HSE06 on r²SCAN geometries predicts that a Zn atom (neighbours O at 1.92, 1.92, 2.03 and 2.23 Å; nearest metal In at 3.08 Å; 2.61 Å from the defect) at an O vacancy (charge +2; the missing O was bonded to 1 In, 1 Ga and 2 Zn; nearest metals In at 2.2 Å, Zn at 2.3 Å, Ga at 2.5 Å, Zn at 2.6 Å and In at 3.6 Å) in amorphous mixed oxide of indium, gallium and zinc in the atomic proportions 3:2:1 (remark: such values missed their lab check; a learned potential made the glass; includes a lasting rearrangement of the glass) has a C_Q(⁶⁷Zn) of 43.3 MHz and an electric field gradient asymmetry parameter of 0.77.
RPBE on rescaled r²SCAN geometries gives a free-standing (10-10) slab, 1.24 nm thick, of N1 Ta2 [P-3m1, No. 164] ([1-210] transport at 300 K, 14-atomic-layer slab with two Ta-terminated surfaces, each cleaved 0.89 Å above the underlying Ta layer) (remark: not checked against measurements; functionals differ widely on its moments) a ballistic Landauer conductance per width of 9.49 G₀/nm, a ballistic conductance per unit area of 0.586 ×10¹⁵ S/m², a ballistic G/A as a fraction of the bulk value of 0.863 and a conductivity normalised by its bulk value at the same constant τ of 0.422.
HSE06 on r²SCAN geometries gives an O atom (neighbours In at 2.12 Å (which has 6 O), In at 2.15 Å (4 O), In at 2.22 Å (6 O), In at 2.33 Å (5 O); 2.38 Å from the defect) at an O vacancy (charge 0; the missing O was bonded to 4 In; nearest metals In at 1.6 Å, In at 1.9 Å, In at 2.0 Å, In at 2.7 Å and In at 3.6 Å) in amorphous mixed oxide of indium, gallium and zinc in the atomic proportions 4:1:1 (remark: such values missed their lab check; a learned potential made the glass) a NQCC C_Q for ¹⁷O of 2.72 MHz and an electric field gradient asymmetry parameter of 0.63.
RPBE//r²SCAN+rVV10 gives the ligand transfer Cl* + HCOOH → HCOO* + HCl, which hands HCOO to a top Hf atom (originally bonded to 4 O and 3 Cl) on chlorinated m-HfO2(-111) with 9.2 Cl/nm² (surface unit cell of 1.31 nm²) (remark: r2SCAN+rVV10 missed its lab check on barriers; a far lower form of the product probably exists; a lower path may exist; includes the strain of a crowded layer) a reverse barrier from the adsorbed products of 0.65 eV.